Calculated properties

Calculations on a Si atom (bonded to N and 3 C) of intact adsorbed SiMe3(NEt2) on bare W(110) (coverage 0.88 per nm²) with r2SCAN+rVV10 yield a silicon–nitrogen bond length of 1.83 angstrom, a shortest Si-C bond distance of 1.86 angstrom, a longest Si-C bond distance of 1.88 angstrom and a z coordinate relative to the highest non-hydrogen atom of the slab without adsorbate of 3.7 angstrom.

Calculations on the aqueous conversion of [Fe(C9H6NO)(H2O)4]²⁺ (octahedral, sextet, ligand bound by 1 phenolic O and 1 ring N) to [Fe(C9H7NO)(OH)(H2O)4]²⁺ (octahedral, sextet, ligand bound by 1 phenolic O, protonated at ring N) (balanced by liquid water; ligand, in any protonation state: 8-hydroxyquinolinate) with ωB97M-V/SMD//B3LYP-D4 with 12 explicit outer waters and a learned potential's vibrations (remark: not checked against measurements; unsure by about 10 kJ/mol; a ligand is largely a radical, so the oxidation state is only formal) yield a standard free energy change ΔG° at 25 °C of 18.0 kJ mol⁻¹.

With r2SCAN+rVV10, we obtain for a loss peak (mostly the O-H stretch of hydrogen-bonded OH bonded to two Hf; the 3rd highest in wavenumber of 3 such) in the infrared difference spectrum (after less before, reacting groups only, field normal to the surface, 20 cm-1 line width) of the step O-H* + (O)2HfCl2* → (O)3HfCl* + HCl (earlier: HfCl4 binds at O-H and loses Cl as HCl, then the grafted group loses Cl as HCl to another O-H; one surface proton had also moved) on hydroxylated monoclinic HfO2(001) (bridging OH density 7.6 nm⁻²) (1.1 nm² per periodic cell) (remark: not checked against measurements; the product may have lower forms) an IR intensity loss per cell (equivalent single line of the same peak height) of 1.3 km/mol.

Calculations on the band of the Si-O stretch of OH bonded to Si (mixed with the motion of the slab's own bonds; 2 modes per cell) at the reacting site before the step O-HfBr3* + NH3 → O-HfBr2(NH2)* + HBr (earlier: HfBr4 binds at O-H and loses Br as HBr) on (101) surface of α-cristobalite SiO2 with 4.9 Q³ silanols/nm² (1.6 nm² per periodic cell) with DFT-PBEsol (remark: such values missed their lab check in r2SCAN+rVV10) yield a harmonic freq. (intensity-weighted avg.) of 964 cm⁻¹.

With optB86b-vdW on r2SCAN geometries, we obtain for the Os_{Ru} defect in RuTi [No. 221] (remark: not checked against measurements) a heat of solution of osmium (references: bulk Os and bulk Ru) of 0.07 eV.

With ωB97M-V/C-PCM//B3LYP-D4 with no outer waters and a literature proton hydration energy, we obtain for aqueous dissociation ([Zr(C2H5NO2)(OH)2(H2O)4]^2+ = [Zr(C2H4NO2)(OH)2(H2O)3]^+ + H2O + H^+) (ligand, in any protonation state: glycinate) (remark: the same calculation in ωB97M-V/SMD missed its lab check) a pKa (25 °C) of -4.5.

With HISS, we obtain for a Si dangling bond (backed by two C and one N) with P substituted for the Si, near the interface of nitrided SiO2 on 4H-SiC(11-20) (0.7 Å deep in the 4H-SiC, measured from interface 2) (remark: one site in one model; shallow levels aren't counted) a trap charge state in equilibrium with E_F at E_v of 4H-SiC of 1 e and a stable charge q for a Fermi energy at the 4H-SiC conduction-band edge of 0.00 e.

Calculations on gaseous Ge(OH)3 (name: trihydroxogermanium) with binary-encounter-Bethe (BEB) theory on Hartree-Fock orbitals with an ωB97M-V threshold (remark: this method missed its lab check) yield a peak electron-impact TICS of 7.94 Å².

Calculations on the Au_{Hf} defect in 1T-HfS2 [No. 164] with r2SCAN+rVV10 yield a d_min(Au–S), q = +1 of 2.46 angstrom, an Au off-site displacement, q = +1 of 0.02 angstrom, a d_min(Au–S), q = 0 of 2.44 angstrom, an Au off-site displacement, q = 0 of 0.00 angstrom, a d_min(Au–S), q = -1 of 2.41 angstrom and an Au off-site displacement, q = -1 of 0.00 angstrom.

With HISS, we obtain for the Al_{i} defect in corundum (Al2O3) (net magnetization 0 μB (q = -1), 1 μB (q = -2), metastable geometry for q = -1) (remark: a lower electronic state was found; from an extrapolated curve; such barriers missed their lab check, and real ones can be far lower) a non-radiative electron-capture barrier by Marcus theory, starting from charge state -1 of 0.14 eV.

Calculations on Hf on In's site next to interstitial F in InGaZnO4 [P2/m] (with its cations ordered, on the In site with 6 O neighbours at a mean 2.19 Å, net spin 1 μB at charge +1 and 0 μB at charge 0, in a metastable form at charge 0) with HSE06 + one-dimensional multiphonon theory (remark: other routes probably dominate; such values missed their lab check badly, and real capture can be far faster) yield a direct NMP hole capture cross section, 150 K, charge state 0 of 4.9e-17 cm², a direct NMP hole capture cross section, 450 K, charge state 0 of 2.1e-17 cm², a direct multiphonon hole capture coefficient at room temperature for the defect in charge state 0 of 2.4e-10 cm³/s and an apparent activation energy E_σ for hole capture at charge 0, from the cross-section near 300 K of -0.02 eV.

Calculations on randomly placed Ti atoms on Ir sites in Ir [Fm-3m] (2.9 per 100 lattice sites, atoms at rest, averaged over directions) with PBEsol + Kubo-Greenwood (remark: spin-orbit coupling, which is left out, would probably raise it) yield a ρ_0 of 8.2 uOhm cm and a residual resistivity per unit defect concentration of 2.8 μΩ cm per % of sites.

Calculations on S on N's site next to Ti on Al's site in wurtzite AlN [P63mc] (charge 0, spin 1, about C3v symmetry, nucleus: Al with 3 N at 1.85 to 1.87 Å and 1 S at 2.20 Å, 3.76 Å from the atom with the most spin, mean of 3 alike) with r2SCAN on HSE06 geometries (remark: the isotropic part lacks core polarization) yield an a_iso(²⁷Al) of 13.7 MHz and a ²⁷Al anisotropic hyperfine constant b (A∥ = a + 2b) of 1.19 MHz.

With HSE06 on r2SCAN geometries, we obtain for an O atom (bonded to 1 Ga and 2 Zn; 3.08 Å from the defect) at interstitial H (charge -1; as H on metal; nearest metals Ga at 1.6 Å, Zn at 2.9 Å, Zn at 3.1 Å, Ga at 3.2 Å and Zn at 3.4 Å) in amorphous gallium zinc oxide with an atomic Ga:Zn ratio of 1:2 (remark: such values missed their lab check; a learned potential made the glass; usually not the lowest form at this charge; the sign means little, as η is near 1) an electric quadrupole coupling constant C_Q of the O-17 nucleus of 4.86 MHz.

Calculations on an adatom of Au on free-standing monolayer TiS3 with rev-vdW-DF2 (remark: depends on the cell's size; a carrier spreads over the cell; not checked against measurements) yield a binding energy of the free neutral atom to the sheet (positive if bound) of 1.56 eV.

Calculations on thermal ALD of Ni on Ni(111) from Ni(CH2CHCH2)Cp, then NH3 (doses: 10 Pa for 2 s then 100 Pa for 10 s, with 5 s purges) with a mean-field microkinetic model on rev-vdW-DF2 (worse than guessing on published processes) (remark: this model missed its lab check; the model has no sink for the precursor's carbon, so any that stays limits growth; no sign that the precursor is stable; saturation is unsure, as dense layers rebuild the surface; rests on which adsorbates are assumed to crowd each other; the precursor may go on decomposing, so the real window may end far lower; the film may be impure) yield an ALD window upper limit (scan range 50–400 °C) of 400 °C.

Calculations on the ligand transfer F* + TiCl4 → Cl* + TiFCl3, which hands Cl to a top Sn atom (originally bonded to 5 O and 1 F) on fluorinated rutile SnO2(110), with 9.3 F per nm² (1.29 nm² cell) with r2SCAN+rVV10 (remark: sensitive to the slab's thickness) yield an equilibrium length of the newly formed Cl-Sn bond in the optimized product structure of 2.31 angstrom.

Calculations on the aqueous cleavage of the Si-F bond of Si(OH)3-F by water (1 further explicit water, in pure water, associative path) with LC-ωPBE-D3(BJ)/SMD//B3LYP-D4 (remark: this method missed its lab check) yield a Gibbs free energy of association of the separated reactants into the reactant complex at 25 °C of 11.9 kJ mol⁻¹, a Gibbs energy of the addition intermediate at 25 °C measured from the isolated reactants of 37.0 kJ mol⁻¹, a ΔG‡ of TS2 (Si–F scission with 2 H transfers, 25 °C) measured from the separated reactants of 96.7 kJ mol⁻¹ and a G_rel of the product complex (25 °C, reference: infinitely separated reactants) of 36.6 kJ mol⁻¹.

Calculations on the gas-phase ligand exchange PtH2(CH3)Cp + SiH4 → PtH3Cp + SiH3CH3 with transition-state theory with Eckart tunneling on PBE0-D3(BJ)//ωB97X-D3(BJ) (remark: not checked against measurements; part of the path wasn't followed, so the barrier may be higher; a far lower saddle may exist) yield a log10 of the bimolecular rate constant in cm³/(molecule·s) at 100 °C (high-pressure limit) of -36.8, a log10 of the bimolecular rate constant in cm³/(molecule·s) at 200 °C (high-pressure limit) of -32.0, a log10 of the bimolecular rate constant in cm³/(molecule·s) at 300 °C (high-pressure limit) of -28.7 and a log10 of the bimolecular rate constant in cm³/(molecule·s) at 400 °C (high-pressure limit) of -26.5.

Calculations on the (B_{Ge} + N_{Ge}) complex in diamond-cubic Ge (trigonal C_3v center with net charge 0, cell parameters taken from experiment) with RPBE yield an average N–Ge bond length (3 bonds of the defect N, 64-site supercell, single k-point) of 1.973 angstrom and an average B–Ge bond length (3 bonds of the defect B, 64-site supercell, single k-point) of 2.063 angstrom.

With DFT-HSE06, we obtain for the (Ga_{Ge} + Va_{O}) complex in rutile GeO2 (charge 0, spin 1/2, about Cs symmetry, nucleus: Ga with 5 O at 1.86 to 1.95 Å, part of the defect, 2.95 Å from the atom with the most spin) (remark: this charge is never the stable one) a nuclear quadrupole coupling constant (NQCC) of gallium-69 of 25.1 MHz, an EFG asymmetry parameter η of 0.71, a Voronoi atomic spin population ρ of 0.079 electrons, a s-orbital spin population in the atom's PAW sphere of 0.008 electrons, a p-projected spin magnetization within the atom's PAW sphere of 0.010 electrons and an atomic d spin population ρ_d (PAW sphere) of 0.007 electrons.

With DFT-r2SCAN, we obtain for the nitrogen-vacancy–sulfur complex near the interface of SiO2-capped polar GaN (1.3 Å into the GaN from its (0001) gallium-face interface with SiO2 (interface 1)) (remark: one site in one model; shallow levels aren't counted; the defect moves or rebonds away from this site) a stable charge state q for E_F anywhere in the GaN band gap of 1 e.

Calculations on P replacing one Si atom near the interface of the Si3N4/Si(001) stack after H addition (at a depth of 9.3 Å in the Si from interface 1) with DFT-HSE06 (remark: one site in one model; the passivant doesn't stay bonded at the defect; not checked against measurements) yield a binding energy referenced to interstitial hydrogen 8.5 Å inside the silicon (positive when bound, Fermi level at the silicon valence band edge) of -0.49 eV.

Calculations on an N atom (in C6H18N3Sn; bonded to 2 C and Sn) of reacted Sn(NMe2)4 (split into C6H18N3Sn (on Al) and C2H6N (on Al)) on bare Al(111) (coverage 0.91 per nm²) with r2SCAN+rVV10 (remark: other products may be lower) yield a nitrogen–carbon bond length of 1.44 angstrom, a nitrogen–tin bond length of 2.06 angstrom and a z coordinate relative to the highest non-hydrogen atom of the slab without adsorbate of 4.4 angstrom.